DFT results

1. Co(PF3)2* dissociation into Co(PF3)* and PF3* on Co(0001): rev-vdW-DF2 (remark: the saddle is mainly another motion than the bond's breaking; further bonds break past the saddle) length of the breaking Co-P bond in the transition state 2.86 Å, imaginary frequency of the transition state (magnitude, rigid slab) 113 cm^-1, net adsorbate charge at the transition state from Bader analysis -0.19 e, zero-point energy contribution to the forward activation barrier -0.03 eV